DFT results

Compound & System & Functional & Remark & Shortest O–La bond length [angstrom] & Longest O-La bond distance [angstrom] & O–Ta bond length to the adsorbate [angstrom] \\
\hline
hydroxylated h-La2O3(0001) with 10.0 OH nm⁻² & surface O atom (bonded to 2 La, and to Ta of the adsorbate; 0.2 Å below the adsorbate-free surface's top heavy atom) beside the adsorbed product of the step O-Ta(NtBu)(NEt2)2* + H2O → O-Ta(NtBu)(NEt2)(OH)* + HNEt2 (earlier: Ta(NtBu)(NEt2)3 binds at O-H and loses NEt2 as HNEt2), adsorbate coverage of 0.83 per nm² & r²SCAN+rVV10 & one of several forms of this termination; the surface is metastable, as it has a lower form; the product may have lower forms & 2.43 & 2.59 & 1.89 \\